Calculations on Si on Ge's site next to Si on Ge's site in α-quartz GeO2 (space group P3121) (charge 0, C1 symmetry, local vibrational mode: the 9th highest of 16, in a phonon gap) with DFT-r2SCAN (remark: its lab check passed, but had no case like this) yield a harmonic isotope shift for ²⁸Si → ³⁰Si at both Si atoms of the defect of -8.2 cm-1 and a change in harmonic vibrational frequency on ¹⁸O labelling of one ¹⁶O lying 1.63 Å from the Si of the defect of -7.8 cm-1.
With rev-vdW-DF2//r²SCAN+rVV10, we obtain for the reaction Zr* + F* + Hacac(g) → Zr(acac)* + HF(g) at a top Zr atom (originally bonded to 6 F; already out on the surface, 6.4 Å from its lattice site) on m-ZrO2(-111) fluorinated to 18.0 F per nm² (1.33 nm² supercell with the surface rebuilt) (remark: not checked against measurements; includes a rearrangement of the surface; the surface has many rebuilt forms, and lower ones may exist; the surface is metastable, as it has a lower form) a reaction energy of the ligand's uptake of -0.74 eV.
Calculations on a nearest-neighbor Bi_Si–C_Si pair in diamond cubic Si (space group Fd-3m) (charge 0, spin 1/2, about C3v symmetry, nucleus: Si with 4 Si at 2.35 to 2.36 Å, 5.6 Å from the atom with the most spin, mean of 3 alike) with DD-PBE0 on HSE06 geometries yield a net unpaired spin inside the atomic Voronoi polyhedron of 0.009 electrons.
With r²SCAN with HSE06 band edges, we obtain for the point defect B_i in zinc blende GaP (remark: a lower state may be missing; a charge may not be stable) a donor level (+1/0) above Ev of 1.47 eV, a donor level (+1/0) below Ec of 0.79 eV, an acceptor level (0/-1) above Ev of 1.47 eV and an acceptor level (0/-1) below Ec of 0.79 eV.
Calculations on a single Cr adatom on Pt(111) with r²SCAN+rVV10 (remark: this method missed its lab check on metal adatoms; the program warned about an electronic state) yield an adatom binding energy relative to the free atom (negative = bound) of -3.664 eV.
Calculations on HCHO adsorbed on the Mo(110) surface precovered with 3.6 × 10^14 PF3/cm² (slab area 1.12 × 10⁻¹⁴ cm² per cell) with r²SCAN+rVV10//rev-vdW-DF2 (remark: the same calculation in rev-vdW-DF2 missed its lab check on clean surfaces) yield a ΔE_ads (negative for stable adsorption) of -2.72 eV and an adsorption energy penalty vs. the clean surface (positive = weaker binding) of -0.04 eV.
With B3LYP-D4/C-PCM with 12 explicit outer waters, we obtain for the neutral complex [TiO(C5H7O2)2(H2O)] in water (octahedral, singlet, ligand bound by 4 carbonyl O; ligand, in any protonation state: acetylacetonate) a mean Ti–O(carbonyl) bond length of 2.009 Å, a mean bond length ⟨Ti–O_oxo⟩ of 1.650 Å, an average Ti–Ow bond distance of 2.718 Å, a number of hydrogen bonds accepted from the solute by outer-shell water molecules of 1 and a count of accepted hydrogen bonds from outer-sphere water of 6.
Calculations on a Cl atom (in ClF, which has no bond to the surface; bonded to F) of reacted ClF3 (split into ClF (with no bond to the surface) and 2 × F (on Si)) on 4H-SiC(0001) slab with one H atom bonded to each top-layer Si atom (θ = 1.02 nm⁻²) with r²SCAN on r²SCAN+rVV10 geometries (remark: other products may be lower) yield a net Bader charge of the chlorine atom in the ground state of 0.27 e.
With harmonic transition-state theory on r²SCAN+rVV10//rev-vdW-DF2, we obtain for the decomposition of chemisorbed or physisorbed CH3F to surface-bound CH3 and F on Si/Ti-terminated Ti5Si3(0001) (remark: the same calculation in rev-vdW-DF2 missed its lab check on barriers; run without spin, with rev-vdW-DF2's change with spin added; the program warned about an electronic state) a log10 of the rate constant of the forward reaction in s⁻¹ at 200 °C of 8.1, a log10 of the rate constant of the forward reaction in s⁻¹ at 300 °C of 9.1, a log10 of the rate constant of the forward reaction in s⁻¹ at 400 °C of 9.7, a log10 of the reverse rate constant in s⁻¹ at 300 °C, per site at unit coverages of -25.9 and a log₁₀ of the surface reaction probability per collision from the gas phase at 300 °C of -0.6.
Calculations on the reaction CoCl2(NH3)* + 2 H* (on O) → Co vacancy holding 2 H + CoCl2(NH3)(g) at a top Co atom (originally bonded to 5 O) on bare CoO(100) (1.42 nm² cell) with r²SCAN+rVV10 (remark: not checked against measurements; a structure isn't fully relaxed) yield a desorption energy of the volatile etch product of 2.96 eV.
With r²SCAN+rVV10, we obtain for a single Pd adatom on the Ta(100) surface (remark: this method missed its lab check on barriers) a hopping barrier along the easiest diffusion direction of 1.211 eV.
Calculations on the (0001) surface of AlN, three quarters of its topmost aluminum atoms capped by NH2 and the remainder by NH3, following adsorption of 4.0 HCl per square nanometer (periodic surface cell, 1.00 nm² in area) with r²SCAN+rVV10 (remark: from a provisional projection; the polar slab has an unscreened field) yield an ICOHP(H-N), mean for added H bonded to 1 N of -8.51 eV and an average H–N ICOBI of added H atoms coordinated to 1 N of 0.80.
With PBEsol ΔSCF on HSE06 geometries, we obtain for a Si atom (bonded to 1 H at 1.78 Å and 4 C at 1.89 to 1.95 Å; bonded to the added H; 6.8 Å into the 4H-SiC from the interface) at interstitial H (charge -1; 6.8 Å into the 4H-SiC from the interface) in a stack of nitrided SiO2 layer on (11-20)-oriented 4H-SiC (remark: atoms' shifts narrowly missed their lab check; one small model of the interface; the frozen core made Si's shifts 12% too large in test molecules) a Si 2p binding energy shift with respect to the average in the interior of defect-free 4H-SiC of -0.50 eV, an initial-state (IS) core-level shift ΔEIS of Si 2p, with the mean binding energy inside defect-free 4H-SiC taken as zero of -0.44 eV and a final-state contribution to the Si 2p core-level shift relative to the mean line inside defect-free 4H-SiC of -0.06 eV.
Calculations on an O atom (bonded to 4 In; 3.98 Å from the defect) at interstitial H (charge -1; as a hydroxyl; nearest metals In at 2.5 Å, In at 2.7 Å, In at 2.7 Å, In at 2.7 Å and In at 2.8 Å) in amorphous In-Ga oxide (In:Ga = 2:1) with LAK on r²SCAN geometries (remark: such values missed their lab check; a learned potential made the glass; metals trap two of the electrons, and in HSE06 such forms are almost never as stable as charge +1; includes a lasting rearrangement of the glass) yield a C_Q (e²qQ/h) of ¹⁷O of 2.00 MHz.
With harmonic transition-state theory on RPBE//rev-vdW-DF2, we obtain for the reaction Rh(hfac)* + O* → Rh* + CF3C(O)2CHC(CF3)O* on Rh(100) (hfac: hexafluoroacetylacetonate) (remark: a bond is so stretched that an adsorbate may be little more than its pieces; the saddle is only one stage's, and another may be higher; the barrier may be too low, as DFT didn't follow the whole path; the barrier may be far too high, as the path may not begin at the reactant's lowest pose; DFT didn't follow the whole path) a log10 of the forward rate constant in site⁻¹ s⁻¹ at 200 °C and unit coverages of -2.0, a log10 of the forward rate constant in site⁻¹ s⁻¹ at 300 °C and unit coverages of 0.5 and a log10 of the forward rate constant in site⁻¹ s⁻¹ at 400 °C and unit coverages of 2.2.
Calculations on an O atom (bonded to 2 Ga and 1 Zn; 3.65 Å from the defect) at an O vacancy holding two H (charge 0; as two H on metals; the missing O was bonded to 2 In and 1 Ga; nearest metals Ga at 1.8 Å, In at 2.1 Å, In at 2.5 Å, Ga at 3.0 Å and Zn at 3.0 Å) in amorphous oxide with a metal composition of In:Ga:Zn = 2:3:1 with DFT-r2SCAN (remark: not checked against measurements; a learned potential made the glass; with the core hole its sign may differ) yield an initial-state contribution to the O 1s binding energy shift from the average over O atoms in the defect-free film of -0.01 eV and an O 1s BE shift (initial state only, same atom, defective minus pristine) of 0.36 eV.
Calculations on a loss peak (mostly the O-H stretch of hydrogen-bonded OH bonded to two Al) in the infrared difference spectrum (after less before, reacting groups only, field normal to the surface, 20 cm-1 line width) of the step O-SiMe3* + AlMe3 → O-AlMe2* + SiMe4 (earlier: SiMe3(NMe2) binds at O-H and loses NMe2 as HNMe2) on hydroxylated α-Al2O3(0001), with 15.3 bridging OH per nm² (1.4 nm² cell) with r²SCAN+rVV10 (remark: not checked against measurements; the product may have lower forms) yield an infrared (IR) absorption intensity lost per simulation cell, as for one line of the same height of 130 km/mol.
With PBEsol on HSE06 geometries, we obtain for a nearest-neighbor In_Ga–Zn_Ga pair in beta-Ga2O3 (charge 0, spin 1/2, on the Ga site with 4 O at a mean 1.84 Å and the Ga site with 6 O at a mean 2.00 Å, about Cs symmetry, nucleus: O with 3 Ga at 1.84 to 1.92 Å, 2.78 Å from the atom with the most spin, mean of 2 alike) a ¹⁷O A_iso of -0.71 MHz, a uniaxial hyperfine constant b of the oxygen-17 nucleus (A∥ = a + 2b) of -5.69 MHz, a ¹⁷O NQCC of 6.39 MHz and a net unpaired spin inside the atomic Voronoi polyhedron of 0.034 electrons.
Calculations on the point defect Os_Si in Pd2Si (space group P-62m) (most favorable crystallographically distinct site, rich conditions limited only by the pure elements or spontaneous vacancies, no other intermetallics or compounds included) with optB86b-vdW on r²SCAN geometries (remark: not checked against measurements) yield a dissolution energy of Os from bulk Os (Pd-rich) of 2.29 eV and a dissolution energy of Os from bulk Os (Si-rich) of 4.31 eV.
Calculations on a nearest-neighbor In_Ge–N_Ge pair in alpha-Ge (at the measured lattice, charge -1, spin 1/2, about C3v symmetry, nucleus: N with 3 Ge at 2.05 to 2.06 Å and 1 In at 2.32 Å, part of the defect, 2.05 Å from the atom with the most spin) with DFT-HSE06 (remark: the cell is far too small for this state; sensitive to the k-mesh) yield an isotropic hyperfine parameter A_iso of ¹⁴N of 151 MHz, a dipolar hyperfine coupling T of ¹⁴N (A∥ = A_iso + 2T) of 0.85 MHz, an e²Qq/h (¹⁴N) of -1.89 MHz, an asymmetry of the EFG tensor of 0.00, a net unpaired spin inside the atomic Voronoi polyhedron of 0.059 electrons and a s-orbital spin population in the atom's PAW sphere of 0.045 electrons.
Calculations on the point defect Co_Mg in ordered Mg0.75Cd0.25Te (space group P-43m) (ordered alloy) with DFT-HSE06 (remark: spin-orbit coupling matters here, and is left out; less sure for a partly filled d or f shell; the host's gap may be too narrow; this method missed its lab check) yield an acceptor level (0/-1) above Ev of 2.28 eV and an acceptor level (0/-1) below Ec of 0.47 eV.
Calculations on the reaction Si-CH3 + CH3OH → Si-OCH3 + CH4 of one molecule with one Si-CH3 bond in Si22C22O33H66 model of organosilicate glass (SiCOH) with a methyl-to-silicon ratio of 1 (attack at the Si of one SiO2C2 unit, 1.85 Å bond picked for low saddle-point energy, leaving C attached to 3 H and 1 Si at 111°, 111° and 112° to this bond) with r²SCAN+rVV10 (remark: not checked against measurements; the glass is a bond-switching model) yield a pre-reactive complex energy relative to the separated reactants (free molecule and empty glass) of -0.40 eV.
Calculations on the band of the Ga-O stretch of OH bonded to Ga (the lower in wavenumber of 2 such; one mode per cell) at the reacting site before the step O-H* + O-ZnEt* → (O)2Zn* + C2H6 (earlier: ZnEt2 binds at O-H and loses Et as C2H6) on amorphous InGaZnO4 slab bearing 6.9 OH per square nanometer of surface (computational cell 1.2 nm² in area) with DFT-PBEsol (remark: not checked against measurements; one small patch, and a learned potential made the glass; rough, from few k-points) yield an IIR per cell (in-plane, x + y) of 5.8 km/mol.
Calculations on gaseous ZnMe(hfac) (name: (hexafluoroacetylacetonato)(methyl)zinc) with G0W0@ωB97X-D3(BJ)//ωB97X-D3(BJ) (remark: not checked against measurements) yield a binding energy of occupied level 20, counted from the highest, with levels of like energy grouped of 18.9 eV, a binding energy of occupied level 21, counted from the highest, with levels of like energy grouped of 19.0 eV, a binding energy of occupied level 22, counted from the highest, with levels of like energy grouped of 20.7 eV, a binding energy of occupied level 23, counted from the highest, with levels of like energy grouped of 21.3 eV, a binding energy of occupied level 24, counted from the highest, with levels of like energy grouped of 22.0 eV and a binding energy of occupied level 25, counted from the highest, with levels of like energy grouped of 22.4 eV.
Calculations on single Fe atom on unsupported graphene with a six-carbon hole (one ring) functionalized with H, one per rim atom on all 6 rim atoms (at the saddle point for penetration through the sheet) with r²SCAN+rVV10 (remark: the top is a crossing of two electronic states) yield an atom-to-midplane distance of the sheet of 0.78 Å, a Bader charge of Fe of 0.62 e and a structural deformation energy of the sheet of 1.86 eV.
Calculations on an O atom (bonded to 4 Ga; 2.57 Å from the defect) at an O vacancy with one H 3.7 Å away (charge -1; as H on metal; the missing O was bonded to 1 In and 2 Ga; the metals nearest to the vacant site are In at 1.5 Å, In at 2.0 Å, In at 2.4 Å, In at 3.3 Å and Ga at 3.3 Å) in a-In-Ga-O (cation ratio In:Ga = 1:1) with DFT-r2SCAN (remark: such values missed their lab check; a learned potential made the glass; it may ionize in a larger cell; metals trap two of the electrons, and in HSE06 such forms are almost never as stable as charge +1) yield a C_Q (e²qQ/h) of ¹⁷O of 3.11 MHz and an asymmetry ηQ of the quadrupole coupling tensor of 0.32.
Calculations on Ni(CH2CCH2) adsorbed on Ni-terminated δ-Ni2Si(100) (axes b < a < c) precovered with 8.6 SiCl per nm² (1.05 nm² cell) with RPBE//rev-vdW-DF2 (remark: the same calculation in rev-vdW-DF2 missed its lab check on clean surfaces; the layer has a lower arrangement that the search missed; it binds differently on the clean surface) yield an adsorption energy penalty vs. the clean surface (positive = weaker binding) of 2.03 eV.
Calculations on a nearest-neighbor P_Si–V_Si pair in zircon-type ZrSiO4 (charge -3, atom: O with 2 Zr at 1.91 to 1.99 Å, 1.8 Å from the defect) with DFT-r2SCAN yield a net Bader charge on O in the ground state of -1.16 e and a Δq_Bader(O) relative to the pristine bulk of 0.32 e.
Calculations on Mg on B's site next to O on N's site in h-BN (space group P63/mmc) (at the measured lattice, charge +1, spin 1/2, about Cs symmetry, nucleus: N with 3 B at 1.44 to 1.45 Å, 2.43 Å from the atom with the most spin, mean of 2 alike, the lower in isotropic coupling's size of 2 such) with DFT-HSE06 yield a ¹⁴N principal hyperfine coupling constant (smallest in magnitude) of 3.19 MHz, an intermediate-magnitude principal value of the ¹⁴N hyperfine tensor of 3.35 MHz, a ¹⁴N HFC tensor principal value of greatest magnitude of 8.48 MHz and a core-polarization contribution to the ¹⁴N isotropic hyperfine coupling constant of -1.61 MHz.
With DFT-r2SCAN, we obtain for Si-site Ru at the Σ11 symmetric tilt grain boundary with (113) boundary plane and [1-10] tilt axis in fluorite NiSi2 (Γ = 1/0.72 atoms/nm²) (remark: not checked against measurements; the cut leaves faces that lie above the crystal's plain ones) a solute-induced change in the work of separation per solute atom in the Rice-Wang model, solute staying where cleavage leaves it (negative = embrittling) of 2.08 eV, a change in the Griffith work of interfacial separation due to the solute (solute left at the site where cleavage finds it) of 0.46 J m-2 and a surface segregation energy from a substitutional site in bulk NiSi2, solute left at its as-cleaved site (negative if bound) of 1.27 eV.
Calculations on the decomposition of chemisorbed or physisorbed AlCl4 to surface-bound AlCl3 and Cl on Al/Ru-terminated RuAl(110) with RPBE//rev-vdW-DF2 yield an Ea from the adsorbed reactant of 0.31 eV.
With r²SCAN on r²SCAN+rVV10 geometries, we obtain for a free-standing (111) film of 5 cation layers cut from cubic (fluorite, Fm-3m) CeO2 (with 3 × (O replaced by NH) on each face per 51 Å² cell) (remark: not checked against measurements; sensitive to the arrangement of H) an absolute value of the vacuum-level discontinuity across the film of 0.00 eV.